Formula & Symmetry & Case & Functional & Result \\
\hline
cubic niobium monoxide & #221 & - & hybrid DFT (HSE06) & electronic density of states near the Fermi level (within about 0.4 eV) 0.259 states/eV per atom \\
TlHF2 & I4/mcm & (100) surface, 14.6 Å film & DFT (r2SCAN) & surface energy γ 0.18 J/m² \\
MgMnPd14 & P4/mmm & neutral Pd vacancy (site 5 of 5), 32-atom cell, from the pure elements & PET-OMat-S (machine-learned potential) & energy of formation 1.26 eV \\
trigonal Fe$_{2}$Co$_{3}$Ga & #164 & (10-10) facet, 3.4 Å film & PET-OMat-S (machine-learned potential) & surface energy γ 2.30 J/m² \\